First-principles data

Calculations on a lithium interstitial in tetragonal hafnium(IV) oxide with DD-RSH-CAM (remark: this charge state isn't settled) yield a nearest-neighbour distance dNN of Li (neighbour: O), charge -1 of 1.78 angstrom.
With HSE06 hybrid DFT, we obtain for a lithium interstitial in monoclinic zirconium(IV) oxide (remark: this charge state isn't settled) a nearest-neighbour distance dNN of Li (neighbour: O), charge +1 of 1.80 angstrom and a nearest-neighbour distance dNN of Li (neighbour: O), charge -1 of 1.82 angstrom.
Calculations on a substitutional lithium impurity at the gallium site in beta-gallium sesquioxide in C2/m, #12 (4i Wyckoff site, 4 O neighbours, mean distance 1.85 Å) with r2SCAN meta-GGA (remark: this charge state isn't settled) yield a nearest-neighbour distance dNN of Li (neighbour: O), charge +4 of 1.86 angstrom, a Li off-site displacement, q = +4 of 1.27 angstrom, a nearest-neighbour distance dNN of Li (neighbour: O), charge +3 of 1.77 angstrom, a Li off-site displacement, q = +3 of 1.32 angstrom, a nearest-neighbour distance dNN of Li (neighbour: O), charge +2 of 1.80 angstrom and a Li off-site displacement, q = +2 of 1.26 angstrom.